compound & symmetry & functional & bulk modulus B [GPa] \\
\hline
rhombohedral KLuTe2 & R-3m & DFT (PBEsol) & 31 \\